Computed values

second transition state in the aqueous cleavage of the Si-Si bond of SiHF-Si on an edge of a ten-atom cage cut from silicon and capped with H, as on a (100) face (a cluster model of silicon) by HF with H3O⁺, 3 further explicit waters, etchant at 1 mol/L, its parts already together, associative path; at this point: Si-Si breaks and 2 H transfers; B3LYP-D4/C-PCM; Si-Si distance (bond to the leaving group): 3.467 Å; magnitude of the imaginary frequency: 351 cm-1
third transition state in the aqueous cleavage of the Si-Si bond of Si(OH)3-Si(GeH3)3 (a cluster model of SiGe) by HF2⁻, 3 further explicit waters, etchant at 1 mol/L, associative path; at this point: 2 H transfers; B3LYP-D4/C-PCM; Si-Si distance (bond to the leaving group): 4.871 Å; magnitude of the imaginary frequency: 950 cm-1